Calculations on a two-dimensional crystal of silicon carbide (P-6m2) (3L) with LDA yield a cleaving energy of 0.28 J/m2.